Calculated properties

| Compound | Space group | System | Theory | Remark | Result |
|---|---|---|---|---|---|
| reaction Ir(MeCp)(cod)(g) + 14 (CH3)2NNH2(g) → Ir(s) + 14 CH3NCH2(g) + 14 HCN(g) + 47/2 H2(g) | - | cod: 1,5-cyclooctadiene | r²SCAN+rVV10//rev-vdW-DF2 | this method missed its lab check, putting depositions too far uphill | reaction energy (electronic) 29.96 eV; Gibbs reaction energy at 200 °C, all gases at 1 bar each -2.52 eV; Gibbs reaction energy at 300 °C, all gases at 1 bar each -7.85 eV; Gibbs reaction energy at 400 °C, all gases at 1 bar each -13.27 eV |
| cation–anion codoped Pca2₁ ZrO2 (Y on 12.5% of cation sites, F on 6.25% of anion sites) | - | zero stress, single Zr28Y4O60F4 SQS, homogeneous polarization switching via the tetragonal phase | HSE06 on r²SCAN+rVV10 geometries | the tetragonal structure is distorted | calculated E_gap (at the transition state) 5.62 eV |
| elementary step SiCl3N(CH3)2* → N(CH3)2* + SiCl3* over the Si termination of C49-TiSi2(021) indexed with a < c < b | - | - | optB88-vdW//rev-vdW-DF2 | the same calculation in rev-vdW-DF2 missed its lab check; only an estimate, as no saddle converged | activation energy from the adsorbed reactant 1.70 eV; saddle-point energy with respect to the gaseous reactant 0.90 eV |
| wet-etch step in which aqueous OH⁻ breaks the Si-N bond of the SiBN cluster model Si(OH)3-NHBH2 | - | 3 additional explicit water molecules, 1 M etchant, associative mechanism | ωB97M-V/SMD//B3LYP-D4 | this method missed its lab check; the change with temperature is unreliable; ωB97M-V's Si-N barriers are far below those from measured etch rates | maximum Gibbs energy rise from the reactants or any minimum to a later transition state at 80 °C 69.5 kJ/mol; base-10 logarithm of the per-bond Eyring rate in s⁻¹ at 80 °C and an etchant concentration of 1 mol L⁻¹ 2.6 |
| ZnO | P63mc | extrinsic stacking fault on (0001) | HSE06 on r²SCAN geometries | - | change in electron potential energy across the fault in the direction of the cation face -0.284 eV |
| ordered inverse spinel zinc orthostannate | P4122 | Sb_Sn | r2SCAN | - | net atomic charge of Sb from Bader analysis, defect charge state +1 3.04 e |
| N on O's site in amorphous InGaZnO4 of low density (5.24 g/cm³) | - | mean over sites, Fermi level at the conduction band minimum, against ½N2 and ½O2 | DD-PBE0 | a learned potential made the glass; not checked against measurements, and a related check on crystals missed | energy of formation for charge state +1 6.51 eV; energy of formation for charge state -1 3.31 eV |
| cubic gallium(III) arsenide | - | C_Ga, electrically neutral, paramagnetic with 1 unpaired e⁻ | r2SCAN | - | minimum carbon–arsenic separation r_min 2.14 Å; bond-stretching force constant k between C and its nearest As neighbor 3.4 eV/Å²; d(C–As) for the 2nd–4th nearest As atoms 2.17 Å; C–As stretching force constant for the 2nd to 4th nearest As atoms 2.1 eV/Å² |